DFT results

Calculations on Al$_{3}$GaS$_{2}$Se$_{4}$ (space group Cm) with DFT (r2SCAN) yield a static k value of 6.8.